Calculated properties

Crystal & Symmetry & Method & Remark & B/G & P-wave velocity VP [km s⁻¹] & Shear wave velocity [km s⁻¹] & Average sound speed v_avg [km s⁻¹] & θD [K] & Theoretical minimum κL [W/(m·K)] \\
\hline
C₂₂H₂₄CuN₄O₄ & P1̄, triclinic & r²SCAN+rVV10 & - & 2.22 & 3.66 & 1.94 & 2.17 & 310 & 0.97 \\
BaMgGa₂Al & I4̄m2, tetragonal & r2SCAN & metallic, and in good metals electrons carry most of the heat & 1.26 & 4.73 & 2.93 & 3.23 & 334 & 0.71 \\
Mg₆PtAg₂ & P3̄m1, trigonal & r2SCAN & metallic, and in good metals electrons carry most of the heat & 2.24 & 4.19 & 2.21 & 2.47 & 278 & 0.68 \\
MgV₂O₄ & I4₁/a, tetragonal & r²SCAN+U & - & 2.49 & 8.01 & 4.10 & 4.59 & 620 & 1.9 \\
Ba3Fe2IrO9 & P63mc & r²SCAN+U & - & 2.04 & 5.45 & 2.96 & 3.31 & 413 & 1.1 \\
Ca2Ag3InSn4 & P-4m2 & r2SCAN & metallic, and in good metals electrons carry most of the heat & 2.63 & 3.66 & 1.84 & 2.06 & 210 & 0.48 \\
cubic perovskite NdAlO₃ & - & r2SCAN & - & 1.42 & 7.84 & 4.72 & 5.22 & 709 & 2.0 \\
La₆Ge₂RuS₁₄ & P3, trigonal & r2SCAN & - & 1.87 & 4.76 & 2.66 & 2.96 & 308 & 0.68 \\
Sc₂AgAl & P4/mmm, tetragonal & r2SCAN & metallic, and in good metals electrons carry most of the heat & 2.09 & 5.41 & 2.92 & 3.26 & 360 & 0.86 \\
Ba2Ag2Zn15 & R-3m & r2SCAN & metallic, and in good metals electrons carry most of the heat & 2.13 & 3.79 & 2.03 & 2.27 & 259 & 0.64 \\
La₂Ga₂Al₅ & P4/mmm, tetragonal & r2SCAN & metallic, and in good metals electrons carry most of the heat & 1.41 & 5.37 & 3.24 & 3.58 & 386 & 0.86 \\
Au₇Sb₃ & Immm, orthorhombic & r2SCAN & metallic, and in good metals electrons carry most of the heat & 5.25 & 3.09 & 1.21 & 1.37 & 146 & 0.39 \\
Y₃Ni₈Ir & R3̄m, rhombohedral & r2SCAN & metallic, and in good metals electrons carry most of the heat & 2.52 & 5.15 & 2.62 & 2.94 & 359 & 0.97 \\
Bi₂CoRuO₈ & Cmmm, orthorhombic & r²SCAN+U & - & 2.08 & 5.72 & 3.09 & 3.45 & 445 & 1.2 \\
Mg₂FePt₅ & Pbam, orthorhombic & r2SCAN & metallic, and in good metals electrons carry most of the heat & 2.65 & 4.33 & 2.17 & 2.43 & 294 & 0.79 \\
Y₄SbAs₂Te & P2/m, monoclinic & r²SCAN+rVV10 & metallic, and in good metals electrons carry most of the heat & 1.52 & 4.92 & 2.91 & 3.22 & 321 & 0.67 \\
CrUSe₃ & Pnma, orthorhombic & r2SCAN & - & 2.19 & 3.86 & 2.06 & 2.30 & 242 & 0.55 \\
CsNiBr₃ & P6₃/mmc, hexagonal & r²SCAN+U+rVV10 & - & 1.91 & 2.66 & 1.48 & 1.65 & 158 & 0.32 \\
LaAgIn & P6̄2m, hexagonal & r2SCAN & metallic, and in good metals electrons carry most of the heat & 2.29 & 3.63 & 1.91 & 2.13 & 215 & 0.47 \\
Nb₂VMo₃ & P4/mmm, tetragonal & r2SCAN & metallic, and in good metals electrons carry most of the heat & 3.40 & 5.89 & 2.71 & 3.05 & 361 & 1.0 \\
Sr₃Ca & Pmmm, orthorhombic & r2SCAN & metallic, and in good metals electrons carry most of the heat & 2.02 & 3.01 & 1.64 & 1.83 & 145 & 0.25 \\
InPO4·2H2O & P21/c & r2SCAN & - & 1.93 & 5.40 & 2.99 & 3.33 & 456 & 1.3 \\
Mg₂ZnGa₅ & Pbam, orthorhombic & r2SCAN & metallic, and in good metals electrons carry most of the heat & 3.22 & 3.93 & 1.84 & 2.07 & 239 & 0.63 \\
Au₂Al₂Bi & I4/mmm, tetragonal & r2SCAN & metallic, and in good metals electrons carry most of the heat & 3.12 & 3.59 & 1.70 & 1.91 & 209 & 0.53 \\
MnZr₄Te₈ & C2/m, monoclinic & r²SCAN+rVV10 & metallic, and in good metals electrons carry most of the heat & 1.41 & 3.57 & 2.15 & 2.38 & 232 & 0.47 \\
Ba₂Ag₂AsP & P6̄m2, hexagonal & r²SCAN+rVV10 & - & 1.57 & 4.08 & 2.39 & 2.65 & 265 & 0.55 \\
Ag3(CO3)2 & P-1 & r²SCAN+rVV10 & - & 3.39 & 3.43 & 1.58 & 1.78 & 228 & 0.68 \\
ZnCoCr₄O₈ & F4̄3m, cubic & r²SCAN+U & - & 2.56 & 7.56 & 3.83 & 4.30 & 587 & 1.8 \\
TmPtGa & Pnma, orthorhombic & r2SCAN & metallic, and in good metals electrons carry most of the heat & 3.57 & 3.74 & 1.69 & 1.90 & 213 & 0.56 \\
MnFeRuAl & F4̄3m, cubic & r2SCAN & metallic, and in good metals electrons carry most of the heat & 2.04 & 5.75 & 3.13 & 3.49 & 444 & 1.2 \\
GaHfMoO₆ & P4₂nm, tetragonal & r²SCAN+U & - & 2.15 & 7.18 & 3.84 & 4.29 & 571 & 1.6 \\
DyBi₂O₄I & P4/mmm, tetragonal & r2SCAN & - & 1.75 & 3.87 & 2.20 & 2.45 & 276 & 0.66 \\